First-principles data

| crystal | space group | case | method | distance from the Re atom to its nearest neighbour, Se (charge +3) [Å] | displacement of the Re atom from the lattice site (charge +3) [Å] | distance from the Re atom to its nearest neighbour, Se (charge +2) [Å] | displacement of the Re atom from the lattice site (charge +2) [Å] | distance from the Re atom to its nearest neighbour, Se (charge +1) [Å] | displacement of the Re atom from the lattice site (charge +1) [Å] |
|---|---|---|---|---|---|---|---|---|---|
| MgZn3Se4 | P-43m | Re on Mg's site, an ordered alloy | DFT (r2SCAN) | 2.37 | 0.03 | 2.39 | 0.01 | 2.42 | 0.01 |